Simulation summary

We ran r²SCAN on AuCoSc2 in P4/mmm, #123 and found that its nearest neighbours (Sc–Au) is 2.85 Å and its nearest neighbours (Sc–Co) is 2.85 Å. When Ti5Si2Te in I4/mcm is calculated with r²SCAN, the permittivity at 633 nm (ε1) is 2.3 and the permittivity at 633 nm (ε2) is 17. When ScHf2Rh2 in Cmcm is calculated with r²SCAN, the mean Bader basin volume (Sc) is 10.9 Å³, the mean Bader basin volume (Hf) is 16.4 Å³ and the mean Bader basin volume (Rh) is 23.2 Å³. We ran r2SCAN+U on V2Si2O7 in Fd-3m and found that its elastic constant (C11) is 573 GPa, its elastic constant (C12) is 137 GPa and its elastic constant (C44) is 151 GPa. When U3PaRb4S12 in Im-3m, #229 is calculated with HSE06, the calculated band gap is 1.64 eV. We ran r²SCAN on MoMn2Ge in I4/mmm, #139 and found that its formation energy is -0.04 eV/atom. When UCaSi2O7 in C2, #5 is calculated with r2SCAN+U, the effective density of valence states at 300 K is 1.5e+21 per cm³, the distance to the next valence band of its spin is 0.00 eV and the distance to the valence top of the other spin is 2.22 eV. When VNb2O6 in P42/mnm, #136 is calculated with r2SCAN+U, the largest spin moment within a sphere is 2.04 μB and the best other order less best altermagnet is -11 meV per magnetic atom. When Sn3Cu2Ca2 in C2/m, #12 is calculated with r²SCAN, the states at Fermi level with spin-orbit coupling is 0.48 per eV per atom. We ran r2SCAN+rVV10 on CsCeNiS3 in Cmcm and found that its mean Bader basin volume (Cs) is 36.2 Å³, its mean Bader basin volume (Ce) is 18.4 Å³, its mean Bader basin volume (Ni) is 13.3 Å³ and its mean Bader basin volume (S) is 29.9 Å³. When EuRa2B6O12 in R-3, #148 is calculated with r²SCAN, the magnetic moment is 0.33 μB/atom. When TeS2 in R-3m, #166 is calculated with r2SCAN+rVV10, the shear modulus is 17.3 GPa, the Young's modulus is 44.1 GPa, the Poisson ratio is 0.27, the density is 4.25 g/cm³, the hydrostatic bulk modulus is 26.5 GPa and the universal anisotropy index is 4.1. We ran r²SCAN on Al7Pd4Mg3 in C2/m, #12 and found that its elastic constant (C46) is 3.0 GPa. When NiOF3 in P-1, #2 is calculated with r2SCAN+U+rVV10, the energy above hull is 76 meV/atom and the density is 3.72 g/cm³. When PaK2Te3O12 in R-3m, #166 is calculated with r²SCAN, the colour CIELAB (L*) is 36, the colour CIELAB (a*) is 0.00, the colour CIELAB (b*) is -10 and the colour CIELAB (C*) is 10. We ran r2SCAN+U on triphylite (FeLiPO4) and found that its bulk over shear modulus is 1.96, its longitudinal sound speed is 6.82 km/s, its transverse sound speed is 3.76 km/s, its mean sound speed is 4.19 km/s, its Debye temperature is 572 K and its minimum lattice thermal conductivity is 1.7 W/(m K). When TiHfCSe in P-3m1, #164 is calculated with r²SCAN, the states at the Fermi level per eV per atom of its element (Hf 5d) is 0.17, the states at the Fermi level per eV per atom of its element (Ti 3d) is 0.44, the states at the Fermi level per eV per atom of its element (C 2p) is 0.024 and the states at the Fermi level per eV per atom of its element (Se 4p) is 0.027. We ran r2SCAN+U on Sr3CaCu2O6 in Cm and found that its volume is 14.0 Å³/atom. When Ni17O32As6 in P2/m, #10 is calculated with r2SCAN+U, the hole mass (along b) is 4.0 m_e. We ran r²SCAN on Pd4Ca2GeAs3 in P-4m2, #115 and found that its field gradient Vzz (Ca) is 0.69 ×10²¹ V/m², its field gradient's asymmetry (Ca) is 0.78, its quadrupole coupling size (Ca) is 0.681 MHz, its highest NQR line (Ca) is 0.136 MHz, its field gradient Vzz (Ge) is -10.4 ×10²¹ V/m² and its field gradient's asymmetry (Ge) is 0.00. When In4Au2Ca3 in C2/m, #12 is calculated with r²SCAN, the states at the Fermi level per eV per atom of its element (Ca 3d) is 0.34, the states at the Fermi level per eV per atom of its element (Au 5d) is 0.070, the states at the Fermi level per eV per atom of its element (In 5s) is 0.029 and the states at the Fermi level per eV per atom of its element (In 5p) is 0.52. When Ir9RhV2 in P4/mmm, #123 is calculated with r²SCAN, the resistivity times mean free path along worst axis is 13.9 ×10⁻¹⁶ Ω m². We ran r²SCAN on Ga6MnHf2 in C2/m, #12 and found that its volume is 16.7 Å³/atom. We ran HSE06 on FeAg2I4 in I-42m, #121 and found that its calculated band gap is 2.86 eV.